## Zn4Hg2SeTe5 (Cm), neutral zinc monovacancy (V_Zn) (site 3 of 4), 36-atom supercell, elemental reference states
r2SCAN meta-GGA results
formation energy: 2.5 eV

## TlKTe5 (Cm), neutral tellurium self-interstitial (Te_i), 28-atom supercell, elemental reference states
PET-OMat-S (machine-learned potential) results
remark: doubtful
formation energy: 0.8 eV